Computed values

ωB97M-V/SMD//B3LYP-D4 predicts that the aqueous cleavage of the Si-O bond of SiF-O at a corner of the prism Si6O9, on the edge between its two triangles, whose other corners bear H (a cluster model of SiO2) by acid hydrolysis with H3O⁺ (3 additional explicit water molecules, 1 M etchant, associative mechanism) (remark: this method missed its lab check; the change with temperature is unreliable; a structure keeps a stray imaginary mode; probably too high, as the hydronium must stay beside the bond) has a ΔG‡ at 80 °C (maximum rise in G from the reactants or any prior minimum) of 113.5 kJ/mol, a log10 of the per-bond transition state theory rate in s⁻¹ at 80 °C in 1 M etchant of -3.9, a ΔG‡ at 160 °C (maximum rise in G from the reactants or any prior minimum) of 130.1 kJ/mol and a log10 of the per-bond transition state theory rate in s⁻¹ at 160 °C in 1 M etchant of -2.7.
ωB97M-V/SMD//B3LYP-D4 predicts that the aqueous cleavage of the Si-Cl bond of Si(OSiH3)3-Cl (a cluster model of SiO2 with leftover Cl) by F⁻ (3 additional explicit water molecules, 1 M etchant, associative mechanism) (remark: this method missed its lab check; the change with temperature is unreliable) has a ΔG‡ at 80 °C (maximum rise in G from the reactants or any prior minimum) of 48.8 kJ/mol and a log10 of the per-bond transition state theory rate in s⁻¹ at 80 °C in 1 M etchant of 5.7.
ωB97M-V/SMD//B3LYP-D4 gives HF attack on an In(OH)₂(H₂O)-AsH₂ cluster representing InAs with In–As bond rupture in aqueous medium (no explicit water beyond the model, etchant concentration 1 mol·L⁻¹, initial binding of the new group at the metal) (remark: this method missed its lab check; the change with temperature is unreliable; the metal has fewer neighbors than in many solids, so may react far more easily than its film; the metal may hold too few waters; ωB97M-V's barriers on metals are below measured ones) a ΔG‡ at 80 °C (maximum rise in G from the reactants or any prior on- or off-path minimum) of 121.0 kJ/mol and a log10 of the per-bond transition state theory rate in s⁻¹ at 80 °C in 1 M etchant of -5.0.
ωB97M-V/SMD//B3LYP-D4 predicts that the aqueous cleavage of the Si-O bond of Si(OH)2-O in the ring Si(OH)2O(SiH2O)4 (a cluster model of SiO2) by F⁻ with NH4⁺ (with 3 extra water molecules treated explicitly, 1 mol L⁻¹ preassembled etchant, via an associative pathway) (remark: this method missed its lab check; the change with temperature is unreliable) has a ΔG‡ at 80 °C (maximum rise in G from the reactants or any prior minimum) of 66.6 kJ/mol and a log10 of the per-bond transition state theory rate in s⁻¹ at 80 °C with 1 M preformed etchant complex of 3.0.
ωB97M-V/SMD//B3LYP-D4 predicts that Si-O hydrolysis in Si(NH₂)(OH)₂-OSiH₃ (SiON cluster model, aqueous, NH₃-assisted) (3 additional explicit water molecules, 1 M etchant, associative mechanism) (remark: this method missed its lab check; the change with temperature is unreliable; probably overstates the barrier, as another protonated group would leave first) has a ΔG‡ at 80 °C (maximum rise in G from the reactants or any prior on- or off-path minimum) of 70.3 kJ/mol and a log10 of the per-bond transition state theory rate in s⁻¹ at 80 °C in 1 M etchant of 2.5.
ωB97M-V/SMD//B3LYP-D4 predicts that Si–H oxidation in Si(GeH₃)F₂–H (SiGe model cluster) by HO₂⁻(aq) (explicit solvation by 3 extra waters, 1 molar etchant, oxidation in more than one elementary step) (remark: this method missed its lab check; the change with temperature is unreliable; probably too high, as this functional overestimates saddles with a long O-O bond) has a ΔG‡ at 80 °C (maximum rise in G from the reactants or any prior on- or off-path minimum) of 79.7 kJ/mol and a log10 of the per-bond transition state theory rate in s⁻¹ at 80 °C in 1 M etchant of 1.1.
ωB97M-V/SMD//B3LYP-D4 gives the aqueous cleavage of the Si-N bond of SiF3-N(SiH3)2 (a cluster model of silicon nitride) by acid hydrolysis with H3O⁺ (no further explicit waters, etchant at 1 mol/L, associative path) (remark: this method missed its lab check; the change with temperature is unreliable; with so few waters the barrier may be far off; ωB97M-V's Si-N barriers are far below those from measured etch rates) a ΔG‡ at 80 °C (maximum rise in G from the reactants or any prior minimum) of 101.1 kJ/mol, a log10 of the per-bond transition state theory rate in s⁻¹ at 80 °C in 1 M etchant of -2.1, a ΔG‡ at 160 °C (maximum rise in G from the reactants or any prior minimum) of 111.5 kJ/mol and a log10 of the per-bond transition state theory rate in s⁻¹ at 160 °C in 1 M etchant of -0.5.
ωB97M-V/SMD//B3LYP-D4 gives the aqueous-phase Si-H cleavage reaction between HF and the Si(SiH₃)₃-H cluster representing silicon (6 additional explicit water molecules, 1 M etchant, associative mechanism) (remark: this method missed its lab check; the change with temperature is unreliable) a ΔG‡ at 80 °C (maximum rise in G from the reactants or any prior minimum) of 104.7 kJ/mol and a log10 of the per-bond transition state theory rate in s⁻¹ at 80 °C in 1 M etchant of -2.6.
ωB97M-V/SMD//B3LYP-D4 gives the aqueous oxidation of the Ge-Si bond of Ge(OH)-Si at a corner of a ten-atom cage cut from silicon and capped with H, as on a (111) face, with Si elsewhere (a cluster model of SiGe) by H2O2 (3 further explicit waters, etchant at 1 mol/L, multistep oxidation) (remark: this method missed its lab check; the change with temperature is unreliable; ωB97M-V's barriers for Ge and SiGe are far above those from measured etch rates) a ΔG‡ at 80 °C (maximum rise in G from the reactants or any prior minimum) of 97.0 kJ/mol and a log10 of the per-bond transition state theory rate in s⁻¹ at 80 °C in 1 M etchant of -1.5.
ωB97M-V/SMD//B3LYP-D4 predicts that HF₂⁻ attack on the Ge-Ge bond of Ge(OGeH₃)₂(GeH₃)-GeH₃ in aqueous solution (cluster model of native-oxide-covered germanium) (adduct-free direct pathway, 1 M etchant, 3 added explicit waters) (remark: this method missed its lab check; the change with temperature is unreliable; ωB97M-V's barriers for Ge and SiGe are far above those from measured etch rates) has a ΔG‡ at 80 °C (maximum rise in G from the reactants or any prior minimum) of 125.8 kJ/mol and a log10 of the per-bond transition state theory rate in s⁻¹ at 80 °C in 1 M etchant of -5.7.
ωB97M-V/SMD//B3LYP-D4 gives the Ge-Ge bond oxidation of Ge(OH)₃-GeH₃ (germanium cluster model) by peracetic acid with HF in aqueous solution (microsolvated by 3 additional waters, 1 M etchant with its components preassociated, oxidation via a stepwise route) (remark: this method missed its lab check; the change with temperature is unreliable; ωB97M-V's barriers for Ge and SiGe are far above those from measured etch rates) a ΔG‡ at 80 °C (maximum rise in G from the reactants or any prior minimum) of 106.4 kJ/mol and a log10 of the per-bond transition state theory rate in s⁻¹ at 80 °C with 1 M preformed etchant complex of -2.9.
ωB97M-V/SMD//B3LYP-D4 predicts that Si-N bond breaking by 2 HF (aqueous, Si3N4 cluster model Si(NHSiH₃)₂(NH₂)-NHSiH₃) (with 3 extra water molecules treated explicitly, 1 mol L⁻¹ preassembled etchant, via an associative pathway) (remark: this method missed its lab check; the change with temperature is unreliable; ωB97M-V's Si-N barriers are far below those from measured etch rates) has a ΔG‡ at 80 °C (maximum rise in G from the reactants or any prior minimum) of 34.8 kJ/mol and a log10 of the per-bond transition state theory rate in s⁻¹ at 80 °C with 1 M preformed etchant complex of 7.7.
ωB97M-V/SMD//B3LYP-D4 gives the oxidation of the Ge–Ge bond in the Ge model cluster Ge(GeH₃)(OH)₂-GeH₃ by aqueous H₂SO₅ (microsolvated by 3 additional waters, 1 M etchant with its components preassociated, oxidation via a stepwise route) (remark: this method missed its lab check; the change with temperature is unreliable; probably too high, as this functional overestimates saddles with a long O-O bond; ωB97M-V's barriers for Ge and SiGe are far above those from measured etch rates) a ΔG‡ at 80 °C (maximum rise in G from the reactants or any prior minimum) of 112.5 kJ/mol, a log10 of the per-bond transition state theory rate in s⁻¹ at 80 °C with 1 M preformed etchant complex of -3.8, a ΔG‡ at 130 °C (maximum rise in G from the reactants or any prior minimum) of 121.9 kJ/mol and a log10 of the per-bond transition state theory rate in s⁻¹ at 130 °C with 1 M preformed etchant complex of -2.9.
ωB97M-V/SMD//B3LYP-D4 gives the aqueous oxidation of the Si-Si bond of Si(NH2)3-SiH3 (a cluster model of silicon-rich nitride) by peracetic acid (explicit solvation by 3 extra waters, 1 molar etchant, oxidation in more than one elementary step) (remark: this method missed its lab check; the change with temperature is unreliable) a ΔG‡ at 80 °C (maximum rise in G from the reactants or any prior minimum) of 46.7 kJ/mol and a log10 of the per-bond transition state theory rate in s⁻¹ at 80 °C in 1 M etchant of 6.0.
ωB97M-V/SMD//B3LYP-D4 predicts that the oxidation of the Si–Si bond in the silicon cluster model Si(SiH₃)(OH)₂-SiH₃ by HO₂⁻ in aqueous solution (explicit solvation by 6 extra waters, 1 molar etchant, oxidation in more than one elementary step) (remark: this method missed its lab check; the change with temperature is unreliable) has a ΔG‡ at 80 °C (maximum rise in G from the reactants or any prior minimum) of 33.7 kJ/mol and a log10 of the per-bond transition state theory rate in s⁻¹ at 80 °C in 1 M etchant of 7.9.
ωB97M-V/SMD//B3LYP-D4 gives the aqueous cleavage of the Si-N bond of Si(SiH3)3-NHSiH3 (a cluster model of silicon-rich nitride) by HF with H3O⁺ (with 3 extra water molecules treated explicitly, 1 mol L⁻¹ preassembled etchant, via an associative pathway) (remark: this method missed its lab check; the change with temperature is unreliable; ωB97M-V's Si-N barriers are far below those from measured etch rates) a ΔG‡ at 80 °C (maximum rise in G from the reactants or any prior minimum) of 22.4 kJ/mol and a log10 of the per-bond transition state theory rate in s⁻¹ at 80 °C with 1 M preformed etchant complex of 9.5.